Simulation summary

Formula; Space group; Case; Functional; Remark; Result
h-BN; P63/mmc; (C_N–C_N) defect complex, at the measured lattice, charge -1, spin 1/2, about C2v symmetry, nucleus: N with 3 B at 1.43 to 1.46 Å, 2.54 Å from the atom with the most spin, mean of 2 alike; r2SCAN on HSE06 geometries; -; "CQ(¹⁴N) -0.55 MHz; site spin magnetisation (Voronoi-cell integration) 0.018 electrons"
amorphous Ga-Zn oxide (Ga:Zn = 2:1); -; O atom (bonded to 2 Ga and 1 Zn at 1.82 to 2.01 Å) (the higher in coupling of 2 such), defect-free, quenched sample 7; LAK on r2SCAN geometries; "such values missed their lab check; a learned potential made the glass"; ¹⁷O quadrupole coupling constant (C_Q) 4.78 MHz
reconstructed, unterminated β-Si3N4(0001) slab; -; recoil ejection of Si from the surface, kick 25° from the outward normal at a random open azimuth to the Si atom, which has 3 Si-N bonds to the surface and lies 0.66 Å below the highest atom, 1.50 nm² cell at 0 K, one trajectory after a recoil of 19.74 eV, the departing fragment being the kicked atoms with any ligands that hung on them, less any that have broken away; r2SCAN molecular dynamics; -; "F_restore on the departing fragment, t = 44.63 fs 3.88 eV/Å; F_restore on the departing fragment, t = 58.71 fs 5.84 eV/Å; F_restore on the departing fragment, t = 76.83 fs 4.17 eV/Å; F_restore on the departing fragment, t = 93.91 fs 4.38 eV/Å"
formation of HCOO* and H* from HCOOH* on the Ru(10-15) slab with EtCp preadsorbed at a surface density of 1.8 nm⁻²; -; slab cell with a surface area of 1.69 nm²; r2SCAN+rVV10//rev-vdW-DF2; "the same calculation in rev-vdW-DF2 missed its lab check on clean surfaces' barriers; an adsorbed state may be short-lived"; ETS − EIS, with the adsorbed reactant as initial state 0.56 eV